First-principles data

Within r2SCAN with semicore states, an O atom (bonded to 1 In and 2 Zn at 1.90 to 2.01 Å) in amorphous InGaZnO4 of low density (4.75 g/cm³) (defect-free, quenched sample 2) (remark: such values missed their lab check; a learned potential made the glass) is found to have a ¹⁷O quadrupole coupling C_Q (eQV_zz/h) of 4.01 MHz.
The reaction RuO4 → RuO4 (which only trades O with the surface, and is left with no bond to it) on F-terminated amorphous SiO₂ (4.1 F nm⁻²) (10 Pa gas pressure, 1.45 nm² cell) was studied in transition-state theory on HSE06-D3(BJ)//r2SCAN+rVV10 (remark: r2SCAN+rVV10 missed its lab check on sticking probabilities; a product has no bond to the surface, and might desorb; one patch of a glass that a learned potential made; other bonds change too; the slab has a lower form; with estimated vibrations), where its lg(k_rev/s⁻¹), T = 250 °C equals -10.8.
Within HSE06 ΔSCF on r2SCAN+rVV10 geometries, a C atom (in CH3; bonded to 3 H, and to Si of the surface) of reacted AlMe2Cl (split into CH3AlCl (on Si) and CH3 (on Si)) on clean Si(100)-p(2×2) with buckled dimers (adsorbed at an areal density of 0.85/nm²) (remark: not checked against measurements; other products may be lower) is found to have a C 1s core-level shift with respect to C bound to 3 H and Al in gaseous dimethylaluminum chloride of -1.23 eV.
the reaction 1/2 [RuCl2(CO)3]2(g) + HCHO(g) → Ru(s) + 4 CO(g) + 2 HCl(g) was studied in CCSD(T) with measured sublimation enthalpies, where its ΔH_rxn(298 K) equals 2.07 eV.
A Hf atom (in C3H9HfNO; bonded to N and O, and to 3 O of the surface) of the adsorbed product of the step (O)2Hf(NEtMe)2* + H2O → (O)2Hf(NEtMe)(OH)* + HNEtMe (earlier: Hf(NEtMe)4 binds at O-H and loses NEtMe as HNEtMe, then the grafted group loses NEtMe as HNEtMe to another O-H) on hydroxylated monoclinic HfO2(-111), with 2.3 terminal OH and 2.3 bridging OH per nm² (coverage 0.76 per nm²) was studied in HSE06 ΔSCF on r2SCAN+rVV10 geometries (remark: its lab check passed, but had no case like this; the product may have lower forms; less sure for a transition metal in a compound), where its Hf 4f7/2 CLS relative to the substrate component equals -0.51 eV.